{"formula": "orthorhombic-I ZrO2", "sg": "Pbca", "case": "N on O's site, site 8c at 0.0 0.02 0.74, in the growth that favours it most", "xc": "r²SCAN with HSE06 band edges", "remark": "further charges may be stable", "energy of formation for net charge +3 with the electron chemical potential at the VBM [eV]": -2.49, "energy of formation for net charge +2 with the electron chemical potential at the VBM [eV]": -0.95, "energy of formation for net charge +1 with the electron chemical potential at the VBM [eV]": 0.77, "energy of formation for net charge 0 with the electron chemical potential at the VBM [eV]": 2.38, "energy of formation for net charge -1 with the electron chemical potential at the VBM [eV]": 4.07}
{"formula": "Ag₂Al₂Te₃Se", "sg": "C2", "case": "(110) surface, top layer Se, then Al, from the bulk band edges", "xc": "HSE06", "ionization potential (IP) [eV]": 5.8}
{"formula": "TbFe₂Si₂", "sg": "I4/mmm", "case": "(103) surface, top layer Fe, then Si", "xc": "r2SCAN", "workfunction [eV]": 3.9}
{"formula": "ScAl₇N₈", "sg": "Cm", "case": "(021) surface, top layer Al₄N₃, then N, from the bulk band edges", "xc": "HSE06", "EA [eV]": 1.5}
{"formula": "Ca₂Sn₃O₈", "sg": "C2/m", "case": "(001) surface, top layer O, then O and 2 Sn, from the bulk band edges", "xc": "HSE06", "ionization potential (IP) [eV]": 8.2}
{"formula": "CaSc2S4", "sg": "Pnma", "case": "interstitial H", "xc": "DD-RSH-CAM", "transition level ε(+/−) measured from the VBM [eV]": 2.11, "transition level ε(+/−) measured down from the CBM [eV]": 0.56}
{"formula": "GeO2", "case": "F migration by the interstitial mechanism, α-quartz, charge +1", "xc": "RPA+ on HSE06's orbitals", "remark": "this method missed its lab check", "diffusion barrier along [0 0 1] [eV]": 1.28}
{"formula": "Cs₂HfF₆", "sg": "P-3m1", "case": "Hf-site Sc", "xc": "DD-RSH-CAM", "remark": "further charges may be stable", "transition level ε(0/−) measured from the VBM [eV]": 4.78, "transition level ε(0/−) measured down from the CBM [eV]": 8.73}